Calculated properties

1. AgZn2GaO4 [Aem2, no. 39]: WC (remark: doubtful: it includes the strain energy of another functional's geometry) relative energy vs. I-42m ordering 31.56 meV per atom
2. Ag2Li2TiS4 [C2, no. 5]: r²SCAN (remark: doubtful: it includes the strain energy of another functional's geometry) relative energy vs. I-42m ordering -21.52 meV per atom
3. AgZn2GaS4 [Aem2]: r2SCAN-L (remark: doubtful: it includes the strain energy of another functional's geometry) relative energy vs. I-42m ordering 22.23 meV per atom
4. NaZn2AlSe4 [Aem2, no. 39]: r²SCAN (remark: doubtful: it includes the strain energy of another functional's geometry) relative energy vs. I-42m ordering 19.49 meV per atom
5. LiCuAg2Cl4 [Amm2, no. 38]: PET-OMat-S+D3(BJ) (machine-learned potential) relative energy vs. I-42m ordering -0.773 meV per atom
6. MgHg3Se4 [Pc]: HSE06 (remark: doubtful: it includes the strain energy of another functional's geometry) relative energy vs. I-42m ordering -0.009 meV per atom
7. In4AsSb3 [Pmm2]: optPBE-vdW (remark: doubtful: it includes the strain energy of another functional's geometry) relative energy vs. I-42m ordering 1.710 meV per atom
8. AgNaIn2Te4 [Pmm2, no. 25]: r²SCAN (remark: doubtful: it includes the strain energy of another functional's geometry) relative energy vs. I-42m ordering -2.373 meV per atom
9. Cu2HgSnTe4 [Ama2, no. 40]: HSE06 relative energy vs. I-42m ordering 13.77 meV per atom
10. AgCd2AlSe4 [Amm2, no. 38]: SCAN+rVV10 (remark: doubtful: it includes the strain energy of another functional's geometry) relative energy vs. I-42m ordering 90.94 meV per atom
11. Cu2CdHfSe4 [Ama2, no. 40]: LDA (remark: doubtful: it includes the strain energy of another functional's geometry) relative energy vs. I-42m ordering 76.48 meV per atom
12. Ag2CdSiTe4 [Aem2, no. 39]: PBE0 (remark: doubtful: it includes the strain energy of another functional's geometry) relative energy vs. I-42m ordering 95.14 meV per atom
13. MgIn2SnAs4 [P1, no. 1]: PBEsol relative energy vs. I-42m ordering 5.812 meV per atom
14. LiZn2ScO4 [I-4, no. 82]: HSE06 relative energy vs. I-42m ordering -0.436 meV per atom
15. SnCu3O4 [Amm2, no. 38]: BEEF-vdW (remark: doubtful: it includes the strain energy of another functional's geometry) relative energy vs. I-42m ordering 23.43 meV per atom
16. Cd3HgTe4 [Amm2]: LDA (remark: doubtful: it includes the strain energy of another functional's geometry) relative energy vs. I-42m ordering 0.186 meV per atom
17. MgLi2SiS4 [C2]: HSE03 (remark: doubtful: it includes the strain energy of another functional's geometry) relative energy vs. I-42m ordering -11.45 meV per atom
18. K2HgSiTe4 [P42/mcm], P-42m order with 0% unlike pairs: SOGGA relative energy vs. I-42m ordering 48.05 meV per atom
19. NaLi2MoO4 [P-42c, no. 112]: LAK (remark: doubtful: it includes the strain energy of another functional's geometry) relative energy vs. I-42m ordering 24.15 meV per atom
20. Mg2CuGaSe4 [C2, no. 5]: ωB97X (remark: doubtful: it includes the strain energy of another functional's geometry) relative energy vs. I-42m ordering -2.020 meV per atom
21. AgCuIn2S4 [C2, no. 5]: MACE-MPA-0 (machine-learned potential) relative energy vs. I-42m ordering 2.764 meV per atom
22. SrCu2SiS4 [I-4, no. 82]: PET-OMat-S (machine-learned potential) relative energy vs. I-42m ordering 111.5 meV per atom
23. MgCd3Te4 [Pmm2, no. 25]: PBEsol relative energy vs. I-42m ordering -0.351 meV per atom
24. Sr4Ru2CoNiSi4 [Aem2]: optPBE-vdW (remark: doubtful: it includes the strain energy of another functional's geometry) relative energy vs. I-42m ordering 6.936 meV per atom